First-principles data

Calculations on tetragonal dimolybdenum boride [I4/mcm, tetragonal] (r2SCAN-relaxed structure) with r²SCAN with spin–orbit coupling + Boltzmann transport with a constant mean free path (remark: the same calculation in r2SCAN missed its lab check; the lattice has imaginary phonons at 295 K in one or more functionals) yield a weak-field ordinary Hall coefficient at 295 K with the magnetic field along the a axis of -1.51 ×10⁻¹⁰ m³/C, a low-field ordinary Hall coefficient RH at 295 K for B ∥ c of -0.491 ×10⁻¹⁰ m³/C and an ordinary RH at 295 K (low-field limit, directional average, negative if electron-like) of -1.17 ×10⁻¹⁰ m³/C. Calculations on Ag1 Lu1 Sn1 [P-62m, hexagonal] (r2SCAN-relaxed structure) with PBEsol + Boltzmann transport with a constant relaxation time (remark: the same calculation in r2SCAN missed its lab check on Hall coefficients for a constant mean free path; so anisotropic that a polycrystal's value can lie far from the mean) yield a weak-field ordinary Hall coefficient at 295 K with the magnetic field along the a axis of -13.6 ×10⁻¹⁰ m³/C, a low-field ordinary Hall coefficient RH at 295 K for B ∥ c of 80.7 ×10⁻¹⁰ m³/C and an ordinary RH at 295 K (low-field limit, directional average, negative if electron-like) of 17.8 ×10⁻¹⁰ m³/C. With r²SCAN with spin–orbit coupling + Boltzmann transport with a constant relaxation time, we obtain for Rh1 Sn4 [I4_1/acd, tetragonal] (r2SCAN-relaxed structure) (remark: the same calculation in r2SCAN missed its lab check on Hall coefficients for a constant mean free path; a component's sign depends on the scattering that is assumed) a weak-field ordinary Hall coefficient at 295 K with the magnetic field along the a axis of 6.02 ×10⁻¹⁰ m³/C, a low-field ordinary Hall coefficient RH at 295 K for B ∥ c of 0.659 ×10⁻¹⁰ m³/C and an ordinary RH at 295 K (low-field limit, directional average, negative if electron-like) of 4.24 ×10⁻¹⁰ m³/C. Calculations on L10 PdZn [P4/mmm, tetragonal] (r2SCAN-relaxed structure) with HSE06 + Boltzmann transport with a constant relaxation time (remark: the same calculation in r2SCAN missed its lab check on Hall coefficients for a constant mean free path; the mean Hall coefficient's sign depends on the scattering that is assumed; so anisotropic that a polycrystal's value can lie far from the mean) yield a weak-field ordinary Hall coefficient at 295 K with the magnetic field along the a axis of -0.206 ×10⁻¹⁰ m³/C, a low-field ordinary Hall coefficient RH at 295 K for B ∥ c of 1.27 ×10⁻¹⁰ m³/C and an ordinary RH at 295 K (low-field limit, directional average, negative if electron-like) of 0.287 ×10⁻¹⁰ m³/C.